## LaMgSi [No. 139]
r2SCAN meta-GGA results
electrons per atom (filled shells, La 5d): 2.4
band centre from the Fermi level (filled shells, La 5d): -1.83 eV
electrons per atom (filled shells, La 4f): 0.1
band centre from the Fermi level (filled shells, La 4f): -1.25 eV
electrons per atom (filled shells, Si 3p): 3.4
band centre from the Fermi level (filled shells, Si 3p): -1.84 eV

## Sr2PdAu2 [No. 12]
r2SCAN meta-GGA results
electrons per atom (filled shells, Pd 4d): 9.7
band centre from the Fermi level (filled shells, Pd 4d): -2.40 eV
electrons per atom (filled shells, Au 5d): 9.8
band centre from the Fermi level (filled shells, Au 5d): -4.53 eV

## La2Pd3In5 [Cmc21]
r2SCAN meta-GGA results
electrons per atom (filled shells, In 5s): 1.1
band centre from the Fermi level (filled shells, In 5s): -5.53 eV
electrons per atom (filled shells, In 5p): 2.0
band centre from the Fermi level (filled shells, In 5p): -2.58 eV

## Cu3SnSe2S2 [No. 5]
r2SCAN meta-GGA results
electrons per atom (filled shells, Cu 3d): 9.7
band centre from the Fermi level (filled shells, Cu 3d): -2.15 eV
electrons per atom (filled shells, Sn 5s): 1.3
band centre from the Fermi level (filled shells, Sn 5s): -8.37 eV
electrons per atom (filled shells, Sn 5p): 2.0
electrons per atom (filled shells, Se 4p): 4.7

## RbNa2YI6 [No. 5]
r2SCAN+rVV10 results
electrons per atom (filled shells, Rb 4p): 6.0
band centre from the valence band top (filled shells, Rb 4p): -9.66 eV
electrons per atom (filled shells, Y 4d): 1.7
electrons per atom (filled shells, I 5p): 5.5
band centre from the valence band top (filled shells, I 5p): -1.16 eV

## C13H11CuN3O2S [No. 2]
r2SCAN+rVV10 results
electrons per atom (filled shells, Cu 3d): 9.2
band centre from the valence band top (filled shells, Cu 3d): -2.00 eV
electrons per atom (filled shells, C 2p): 2.7
band centre from the valence band top (filled shells, C 2p): -5.32 eV
electrons per atom (filled shells, O 2p): 5.1
band centre from the valence band top (filled shells, O 2p): -3.72 eV

## FrCuCrTe3 [No. 11]
r2SCAN+rVV10 results
electrons per atom (filled shells, Te 5p): 4.6
band centre from the Fermi level (filled shells, Te 5p): -2.50 eV

## Ba2CuGeSi2 [No. 69]
r2SCAN meta-GGA results
electrons per atom (filled shells, Ge 4p): 3.5
band centre from the Fermi level (filled shells, Ge 4p): -2.50 eV
electrons per atom (filled shells, Si 3p): 3.4
band centre from the Fermi level (filled shells, Si 3p): -2.56 eV

## LaRh2Bi2 [No. 129]
r2SCAN meta-GGA results
electrons per atom (filled shells, La 5d): 2.0
band centre from the Fermi level (filled shells, La 5d): -2.21 eV
electrons per atom (filled shells, La 4f): 0.2
band centre from the Fermi level (filled shells, La 4f): -1.57 eV
electrons per atom (filled shells, Rh 4d): 8.5
band centre from the Fermi level (filled shells, Rh 4d): -2.37 eV

## LaCu8Zn4 [No. 139]
r2SCAN meta-GGA results
electrons per atom (filled shells, Zn 3d): 10
band centre from the Fermi level (filled shells, Zn 3d): -7.65 eV

## La2Fe2C2N [C2/m]
r2SCAN meta-GGA results
electrons per atom (filled shells, La 5d): 1.9
band centre from the Fermi level (filled shells, La 5d): -3.06 eV
electrons per atom (filled shells, La 4f): 0.2
band centre from the Fermi level (filled shells, La 4f): -2.13 eV
electrons per atom (filled shells, Fe 3d): 6.5
band centre from the Fermi level (filled shells, Fe 3d): -3.04 eV

## TaPt9Ga2 [No. 123]
r2SCAN meta-GGA results
electrons per atom (filled shells, Ta 5d): 3.7
band centre from the Fermi level (filled shells, Ta 5d): -4.30 eV
electrons per atom (filled shells, Pt 5d): 8.9
band centre from the Fermi level (filled shells, Pt 5d): -3.71 eV
electrons per atom (filled shells, Ga 4s): 1.3
band centre from the Fermi level (filled shells, Ga 4s): -7.00 eV

## LaNi2Ge2 [No. 129]
r2SCAN meta-GGA results
electrons per atom (filled shells, La 5d): 2.3
band centre from the Fermi level (filled shells, La 5d): -2.83 eV
electrons per atom (filled shells, La 4f): 0.2
band centre from the Fermi level (filled shells, La 4f): -1.87 eV
electrons per atom (filled shells, Ni 3d): 8.9
band centre from the Fermi level (filled shells, Ni 3d): -1.97 eV

## Pd2TiTe3 [No. 11]
r2SCAN+rVV10 results
electrons per atom (filled shells, Pd 4d): 9.3
band centre from the Fermi level (filled shells, Pd 4d): -3.17 eV
electrons per atom (filled shells, Ti 3d): 2.8
band centre from the Fermi level (filled shells, Ti 3d): -1.78 eV
electrons per atom (filled shells, Te 5s): 1.8
band centre from the Fermi level (filled shells, Te 5s): -11.35 eV

## Ca2RhAg [P4/mmm]
r2SCAN meta-GGA results
electrons per atom (filled shells, Rh 4d): 9.0
band centre from the Fermi level (filled shells, Rh 4d): -1.43 eV
electrons per atom (filled shells, Ag 4d): 9.9
band centre from the Fermi level (filled shells, Ag 4d): -5.22 eV

## RbKHgZnAs2 [P3m1]
r2SCAN+rVV10 results
electrons per atom (filled shells, Zn 3d): 10
band centre from the Fermi level (filled shells, Zn 3d): -7.61 eV
electrons per atom (filled shells, As 4s): 1.8
band centre from the Fermi level (filled shells, As 4s): -10.83 eV
electrons per atom (filled shells, As 4p): 4.6
band centre from the Fermi level (filled shells, As 4p): -2.43 eV

## LaY2Sn7 [No. 65]
r2SCAN meta-GGA results
electrons per atom (filled shells, Sn 5s): 1.5
band centre from the Fermi level (filled shells, Sn 5s): -7.12 eV
electrons per atom (filled shells, Sn 5p): 2.5
band centre from the Fermi level (filled shells, Sn 5p): -2.65 eV

## Hf4NbIr3 [No. 139]
r2SCAN meta-GGA results
electrons per atom (filled shells, Hf 5d): 2.9
band centre from the Fermi level (filled shells, Hf 5d): -2.81 eV
electrons per atom (filled shells, Nb 4d): 4.7
band centre from the Fermi level (filled shells, Nb 4d): -1.34 eV
electrons per atom (filled shells, Ir 5d): 7.9
band centre from the Fermi level (filled shells, Ir 5d): -3.39 eV

## C10H10AgClN4O4S [P21212]
r2SCAN+rVV10 results
electrons per atom (filled shells, Ag 4d): 9.9
band centre from the valence band top (filled shells, Ag 4d): -1.46 eV
electrons per atom (filled shells, C 2p): 2.6
band centre from the valence band top (filled shells, C 2p): -5.54 eV
electrons per atom (filled shells, O 2p): 4.7
band centre from the valence band top (filled shells, O 2p): -3.46 eV

## Li4B9S9 [No. 2]
r2SCAN meta-GGA results
electrons per atom (filled shells, B 2p): 2.3
electrons per atom (filled shells, S 3p): 4.5
band centre from the valence band top (filled shells, S 3p): -2.60 eV

## Zr3Au4Zn4 [Immm]
r2SCAN meta-GGA results
electrons per atom (filled shells, Zr 4d): 3.3
band centre from the Fermi level (filled shells, Zr 4d): -2.18 eV
electrons per atom (filled shells, Au 5d): 9.6
band centre from the Fermi level (filled shells, Au 5d): -5.21 eV
electrons per atom (filled shells, Zn 3d): 10
band centre from the Fermi level (filled shells, Zn 3d): -7.54 eV

## ScHf6N8 [Fm-3m]
r2SCAN meta-GGA results
electrons per atom (filled shells, Sc 3d): 1.5
band centre from the Fermi level (filled shells, Sc 3d): -4.11 eV
electrons per atom (filled shells, Hf 5d): 2.2
band centre from the Fermi level (filled shells, Hf 5d): -4.47 eV
electrons per atom (filled shells, N 2p): 4.1
band centre from the Fermi level (filled shells, N 2p): -4.56 eV

## Gd2SnS5 [No. 55]
r2SCAN meta-GGA results
electrons per atom (filled shells, Gd 5d): 1.8
electrons per atom (filled shells, Gd 4f): 7.1
band centre from the valence band top (filled shells, Gd 4f): -4.85 eV
electrons per atom (filled shells, Sn 5s): 1.2
band centre from the valence band top (filled shells, Sn 5s): -8.18 eV
electrons per atom (filled shells, Sn 5p): 1.9

## Ba3Mn2PtO9 [R-3m]
r2SCAN+U results
electrons per atom (filled shells, Ba 5p): 5.9
band centre from the valence band top (filled shells, Ba 5p): -10.92 eV
electrons per atom (filled shells, Mn 3d): 4.8
band centre from the valence band top (filled shells, Mn 3d): -4.06 eV
electrons per atom (filled shells, Pt 5d): 7.6
band centre from the valence band top (filled shells, Pt 5d): -3.68 eV